HSE06 on r2SCAN+rVV10 geometries run on polar orthorhombic (Pca21) Hf0.5Zr0.5O2 with Al on 6.25% of the cation sites and compensating vacancies on 1.56% of the O sites, (001) film at +1% biaxial strain, one quasi-random Hf15Zr15Al2O63 cell, lowest unconstrained path found for polarization reversal in 32 formula units finished: computed band-gap energy (at the transition state) = 4.97 eV
r2SCAN+rVV10 run on RuO4 adsorbed on bare Ti(0001), coverage 0.84 per nm², intact (remark: this method missed its lab check; partly dissociated, with a bond stretched by over 18%; the slab's magnetism is unchecked; the slab's magnetism is probably much exaggerated; at best metastable, as a reacted form is lower in r2SCAN+rVV10) finished: E_ad (negative values indicate attraction to the surface) = -11.90 eV
DFT-r2SCAN run on interstitial H in amorphous In2O3 (in cells of 150 atoms), charge +1, as a hydroxyl whose O is bonded to In at 2.14 Å, In at 2.18 Å, In at 2.53 Å, with the next O 1.51 Å from H (remark: a learned potential made the glass; this method's wavenumbers just missed their lab check) finished: harmonic O–H stretch wavenumber = 2607 cm-1, oxygen–hydrogen bond length = 1.019 Å, Bader charge of the hydrogen atom = 0.60 e
BEEF-vdW on rescaled rev-vdW-DF2 geometries run on Zr-doped Mo(100) (one substitutional dopant, site 3.0 Å below the surface) (remark: the same calculation in rev-vdW-DF2 missed its lab check on pure metals) finished: E_f(Zr_Mo) with respect to solid Zr and Mo = -0.21 eV, seg. energy (ref. like site at depth 4.6 Å, negative favors this site) = -0.38 eV
rev-vdW-DF2 on r2SCAN+rVV10 geometries run on amorphous GeS2, one Kr atom, at one cell's bottleneck, centred 1.94 Å from the nearest atom of the undisturbed glass, closest contact Kr to S 3.22 Å (remark: not checked against measurements; a learned potential made the glass) finished: energy barrier for permeation from the gas phase to the highest saddle point on the most favourable path through the glass = 0.95 eV, energy barrier for diffusion along the easiest path through the glass (highest point minus lowest-energy site) = 1.10 eV
PBEsol ΔSCF on r2SCAN+rVV10 geometries run on pristine C54 TiSi2(001), N atom (in C6H18HfN3; bonded to 2 C and Hf, and to Ti of the surface; one of 2 alike) of reacted HfCp(NMe2)3 (split into C6H18HfN3 (on Si and Ti) and C5H5 (on Ti)), coverage 0.64 per nm² (remark: not checked against measurements; the thin slab distorts; the surface is metastable, as it has a lower form; other products may be lower) finished: core-level N 1s binding-energy shift (relative to N bonded to 2 C and Hf in gaseous HfCp(NMe2)3, a mean over 3 such atoms, after adding the adsorbate-free surface's work function) = -0.70 eV
r2SCAN+rVV10 run on bare Ir(111), band of the bend of SiH bonded to three Ir (the lower in wavenumber of 2 such; one mode per cell) at the reacting site after the step SiH3* → SiH2* + H* (earlier: SiH4 dissociates at its bond to H), 1.0 nm² cell (remark: not checked against measurements; one H had left the Si atom beforehand, which the equation doesn't show; the product may have lower forms) finished: surface-normal component of the infrared intensity per cell = 0.0 km/mol
PBEsol ΔSCF on r2SCAN geometries run on amorphous SiO2 film with TaN(001) top and bottom electrodes and 4.0 × 10¹⁴ cm⁻² of extra oxygen, O atom (bonded to 1 Si at 1.60 Å and 1 Ta at 1.88 Å with an angle of 176°; 3.1 Å from the defect's centre; 1.8 Å into the amorphous SiO2 from the electrode's outer plane) at O on N's site (in the electrode's outer plane) in a stack (remark: atoms' shifts narrowly missed their lab check; one small model of the interface; the oxide's binding energies are probably too high) finished: O 1s XPS peak position in binding energy (E_F = 0, calibrated to one measured peak) = 531.04 eV
r2SCAN on HSE06 geometries run on hexagonal La2O3 [P-3m1], vacancy-Zr pair (Vac_O–Zr_La), charge -2, spin 3/2, on the O site with 4 La at a mean 2.39 Å, about C3v symmetry, nucleus: O with 5 La at 2.44 to 2.80 Å, 5.24 Å from the atom with the most spin, mean of 3 alike (remark: in a test radical the isotropic part was over 25% off the all-electron value) finished: a_iso(¹⁷O) = 1.04 MHz, uniaxial hyperfine constant b of the oxygen-17 nucleus (A∥ = a + 2b) = 0.20 MHz
LAK on r2SCAN geometries run on amorphous multicomponent oxide with In, Ga and Zn cations in a mole ratio of 1:2:1, O atom (bonded to 1 In, 2 Ga and 1 Zn; 3.21 Å from the defect) at an O vacancy (charge 0; the missing O was bonded to 1 In and 2 Ga; nearest metals Ga at 1.6 Å, Ga at 1.6 Å, In at 2.9 Å, Ga at 3.1 Å and Zn at 3.1 Å) (remark: such values missed their lab check; a learned potential made the glass) finished: C_Q(¹⁷O) = 1.34 MHz
PBE0-D3(BJ)/SMD//B3LYP-D4 run on acid hydrolysis of the Si–O bond in the SiO2 cluster model SiF3-OSi(OH)3 by aqueous H3O⁺, 2 further explicit waters, etchant at 1 mol/L, associative path (remark: this method missed its lab check; probably too high, as the hydronium must stay beside the bond) finished: Δ‡G at 25 °C (greatest increase from the reactants or any preceding local minimum) = 78.8 kJ/mol, log10 of the pseudo-first-order Eyring rate constant per bond in s⁻¹ at 25 °C and 1 mol/L etchant = -1.0
DFT-r2SCAN run on amorphous-phase InGaZnO4, Zn atom (neighbours O at 2.08, 2.13, 2.15 and 2.15 Å; H at 1.58 Å; nearest metal Zn at 2.73 Å; 1.58 Å from the defect) at an O vacancy with one H 2.7 Å away (charge -1; as H on metal; the missing O was bonded to 1 In and 3 Zn; the metals nearest to the vacant site are In at 1.4 Å, Zn at 2.2 Å, Zn at 2.4 Å, Zn at 3.0 Å and In at 3.2 Å) (remark: such values missed their lab check; a learned potential made the glass; metals trap two of the electrons, and in HSE06 such forms are almost never as stable as charge +1; includes a lasting rearrangement of the glass) finished: ⁶⁷Zn NMR quadrupolar coupling parameter C_Q = -23.4 MHz, EFG asymmetry parameter η = 0.82
DFT-r2SCAN run on amorphous In-Ga-O with In:Ga = 1:2, Ga atom (bonded to 4 O; to 5 O without the defect; 2.11 Å from the defect) at an O vacancy (charge 0; the missing O was bonded to 3 Ga; nearest metals Ga at 1.6 Å, Ga at 2.0 Å, Ga at 2.1 Å, In at 3.3 Å and Ga at 3.4 Å) (remark: not checked against measurements; a learned potential made the glass; includes a lasting rearrangement of the glass; with the core hole its sign may differ) finished: initial-state ΔBE(Ga 1s) vs. the Ga mean in the defect-free film = 0.28 eV, Ga 1s binding energy shift in the initial-state approximation, relative to the same atom without the defect = 0.41 eV
BEEF-vdW on rev-vdW-DF2 geometries run on 4H-polytype SiC(0001) with every topmost Si atom bearing one OH, ordered monolayer of the aminosilane C6H17NSi (O-H* + R-SiMe2(NMe2) → O-SiMe2R* + HNMe2, R = ethyl), 2.04 molecules per nm², 1 per cell (remark: not checked against measurements; on the hexagonally stacked one of this polytype's two terraces) finished: reaction energy per molecule relative to the uncoated surface and gas-phase molecules (negative = favorable) = -0.30 eV
ωB97M-V//r2SCAN+rVV10 run on ZrF4 bulk phase [C2/c], etch reaction ZrF4(s) + 2 H2O(g) → ZrF2(OH)2(g) + 2 HF(g) (remark: only r2SCAN+rVV10 has a lab check's verdict) finished: overall reaction energy, normalized per atom removed = 3.62 eV
DFT-r2SCAN run on GaN (P63mc) with Sb on 1.39% of the N sites (6.1×10²⁰ cm⁻³), periodic array of neutral dopants, at the undoped r2SCAN lattice, no spin-orbit coupling (remark: not checked against measurements) finished: computed ⟨E⟩ − E_v of the impurity band in the bandgap = 0.71 eV, computed lowest energy of the dopant-induced band in the gap, referenced to the top of the valence band = 0.59 eV, computed upper edge of the dopant-induced band in the gap with respect to the valence-band maximum = 0.82 eV, in-gap impurity band (IB) occupancy = 100 %, fraction of the in-gap impurity band localized on Sb = 36 %, projection of the in-gap impurity band onto the atoms adjacent to Sb = 16 %
r2SCAN+rVV10 run on rearranged form of fluorinated α-Al2O3(1-102), with terminal F and bridging F, after adsorbing 1.6 HF per nm², removal of one surface atom as H2O(g), 1.22 nm² cell (remark: not checked against measurements; a rebuilt layer, which a real surface needn't reach; an upper bound) finished: energy cost of removal at the easiest site found, with any ligands abstracted from the surface = 3.63 eV
PBE0-D3(BJ)//ωB97X-D3(BJ) run on the product complex of the gas-phase ligand exchange Ti(N(CH3)2)2Cl2 + Al(CH3)3 → Ti(N(CH3)2)2(CH3)Cl + Al(CH3)2Cl, singlet (remark: not checked against measurements) finished: ΔH_298 with respect to the isolated reactants = -96.4 kJ/mol
DFT-HSE06 run on rutile GeO2, Ge vacancy defect, net spin 2 μB at charge 0 and 1 μB at charge -1 (remark: the same atoms are lower as another defect) finished: ε(0/1−) − E_v = 1.71 eV, E_c − ε(0/1−) = 2.07 eV
DFT-r2SCAN run on cubic W [Pm-3n], A15 structure, in tension along [100], other stresses relaxed (remark: past the first instability in r2SCAN) finished: [010] lateral strain at a longitudinal tensile strain of 15% = -2.9 %, [010] lateral strain at a longitudinal tensile strain of 17.5% = -3.3 %, [010] lateral strain at a longitudinal tensile strain of 20% = -3.7 %, [010] lateral strain at a longitudinal tensile strain of 22.5% = -4.1 %, [010] lateral strain at a longitudinal tensile strain of 25% = -4.4 %, [010] lateral strain at a longitudinal tensile strain of 27.5% = -4.8 %
RPBE//rev-vdW-DF2 run on reaction Ru(C6H6)* → Ru(cyclo[CCHCHCHCHCH])* + H* on Al/Ru-terminated RuAl(110) finished: activation barrier relative to the adsorbed reactant = 1.38 eV
RPBE run on Ti substituting for Al at the coincidence interface of Al-terminated θ-CuAl2(001) with O-terminated α-quartz SiO2(0001), one solute atom per 1.08 nm², matched at 3:5 surface cells, rotated by 15°, SiO2 strained by 3.5% and -0.4% (remark: the same calculation in r2SCAN missed its lab check; an idealized interface, with no sites tried inside the SiO2; the partner has distorted; the conductor would break within itself first; the fracture surfaces are metastable; the bare oxygen-rich face may have a lower form) finished: solute-induced change in the work of separation per solute atom in the Rice-Wang model, solute on the CuAl2 side after fracture (negative = embrittling) = 0.13 eV
RPBE on r2SCAN+rVV10 geometries run on a shorted capacitor of polar (Pca21) ZrO2 (001) between Cu(111) electrodes, 8 cation planes thick, fcc Cu strained to fit the film, abrupt single-domain model, polarization counted from cubic fluorite (remark: the same calculation in r2SCAN+rVV10 missed its lab check; includes any change in the interface's bonding) finished: change in the interfacial barrier E_C − E_F on ferroelectric switching (P away from minus toward the electrode) = -0.68 eV
optB88-vdW//rev-vdW-DF2 run on AlH3(N(CH3)3)/Ni2Al3(10-11) (Al-terminated) (remark: the same calculation in rev-vdW-DF2 missed its lab check) finished: adsorption energy, with more negative values meaning stronger binding = -2.03 eV, ΔE_form (ref. Al(s), CH4(g), NH3(g), H2(g)) = 0.36 eV